| Formula | Space group | Method | Remark | Result |
|---|---|---|---|---|
| Cr5Si2B6 | Amm2 | r2SCAN | - | maximum local moment m_max 1.36 μ_B; μ0M 0.00 T; modulus of the electron spin polarization P(EF) 0.00 %; energetic preference for ferromagnetism over the lowest-lying alternative ordering -8 meV per magnetic atom |
| triclinic BCsNiPd14S2 | P1 | r2SCAN | the magnetic order is undecided | maximum local moment m_max 1.11 μ_B; μ0M 0.08 T; modulus of the electron spin polarization P(EF) 2 %; energetic preference for ferromagnetism over the lowest-lying alternative ordering 0.0 meV per magnetic atom |
| cubic Ag3Nb4O12 | Im-3 | r2SCAN | the magnetic order is undecided | maximum local moment m_max 0.18 μ_B; μ0M 0.05 T; energetic preference for ferromagnetism over the lowest-lying alternative ordering 2 meV per magnetic atom |
| tetragonal CoO2 | I4_1/amd | r2SCAN+U | - | maximum local moment m_max 1.01 μ_B; μ0M 0.00 T; energetic preference for ferromagnetism over the lowest-lying alternative ordering -7 meV per magnetic atom |
| tetragonal AuFe5Pt4 | P4/m | r2SCAN | - | maximum local moment m_max 3.27 μ_B; μ0M 1.44 T; modulus of the electron spin polarization P(EF) 56 %; energetic preference for ferromagnetism over the lowest-lying alternative ordering 40 meV per magnetic atom |
| tetragonal Al17AuCo21Te2 | I4mm | r2SCAN | the magnetic order is undecided | maximum local moment m_max 2.26 μ_B; μ0M 0.20 T; modulus of the electron spin polarization P(EF) 1 %; energetic preference for ferromagnetism over the lowest-lying alternative ordering 2 meV per magnetic atom |
| orthorhombic AlFeGaSe4 | P222 | r2SCAN | - | maximum local moment m_max 3.32 μ_B; μ0M 0.00 T; energetic preference for ferromagnetism over the lowest-lying alternative ordering -20 meV per magnetic atom |
| monoclinic FeGe2LaO7 | C2 | r2SCAN | - | maximum local moment m_max 3.88 μ_B; μ0M 0.00 T; energetic preference for ferromagnetism over the lowest-lying alternative ordering -69 meV per magnetic atom |